First-principles data

Compound  Symmetry  Functional  Remark  Formation energy from the elements [eV/atom]
hexagonal Al3Zn2AuY3  P-62m  hybrid DFT (HSE06)  doubtful: it includes the strain energy of another functional's geometry  -0.65